Calculated properties

Task: estimate the r²SCAN+rVV10 result for an unsupported ultrathin film of rutile-phase TiO2 (P42/mnm) consisting of 10 cation planes parallel to (001) (2×2 cell, with 4 H2O taken up on each face per 84 Å² cell) (remark: not checked against measurements).
Answer: surface stress f along the 9.17 Å cell axis (f > 0 for tension) -0.84 N/m, surface stress perpendicular to the 9.17 Å cell edge (tensile positive) -0.84 N/m and magnitude of the surface stress fxy (x along the 9.17 Å cell edge) 0.01 N/m